First-principles data

HSE06 gives K<sub>3</sub>Lu<sub>3</sub>Se<sub>4</sub>S<sub>2</sub> in C2/m a computed band gap of 3.09 eV.
WC predicts that K<sub>2</sub>LiSb in R3m has a CBM effective mass of 0.14 mₑ.
PET-MAD-S 1.6 (machine-learned potential) predicts that Au<sub>4</sub>Ag<sub>2</sub>ZnCd in I4/mmm (under uniaxial strain of +2% in the [110] direction) (remark: without LO-TO splitting) has a highest phonon wavenumber at q = 0 (without LO–TO splitting) of 157 cm-1.
r²SCAN predicts that CdZn<sub>2</sub>Se<sub>3</sub> in P31m (at the lattice parameters of CdZn<sub>2</sub>S<sub>3</sub>) has an average nearest-neighbor distance of 2.370 angstrom and a Se-site bond length averaged over the 4 nearest neighbours of 2.408 angstrom.
HSE06 gives BaLuTe<sub>2</sub> in P4/mmm a computed band gap of 0.00 eV.
SevenNet-0 (machine-learned potential) gives YRhSe in F-43m a lowest optical-branch frequency at the BZ center (negative for an imaginary mode) of 111.0 cm-1.
r²SCAN predicts that SrNaN in I4mm has a computed band gap of 0.73 eV.
HSE06 gives HfSe<sub>2</sub> in Fddd a ΔE<sub>f</sub> of -1.47 eV atom⁻¹.
HSE12s predicts that Y<sub>2</sub>CSe in P6<sub>3</sub>/mmc has a computed smallest direct gap of 1.003 eV.
r2SCAN+D3(BJ)-ATM gives Sr<sub>2</sub>Cd<sub>2</sub>In<sub>6</sub>O<sub>12</sub>Te in Fmm2 (remark: doubtful: it includes the strain energy of another functional's geometry) a ΔE<sub>mix</sub> vs. I-43m Sr<sub>4</sub>In<sub>6</sub>O<sub>12</sub>Te and I-43m Cd<sub>4</sub>In<sub>6</sub>O<sub>12</sub>Te of 0.045 meV/atom.
PBEsol gives MgBe<sub>3</sub>Se<sub>4</sub> in P6<sub>3</sub>mc a speed of sound (shear waves, polycrystal) of 2.910 km/s and a θ<sub>D</sub> from elastic constants of 361.8 K.
PET-OMat-S (machine-learned potential) predicts that Cd<sub>3</sub>HgZn<sub>2</sub>Se<sub>6</sub> in P3m1 has a polycrystalline shear modulus in the Voigt-Reuss-Hill approximation of 18.02 GPa, a Young's modulus (Voigt–Reuss–Hill average) of 47.88 GPa, an elastic constant C<sub>11</sub> of 69.61 GPa, an elastic constant C<sub>12</sub> of 36.48 GPa, an elastic constant C<sub>13</sub> of 30.59 GPa and an elastic constant C<sub>33</sub> of 85.48 GPa.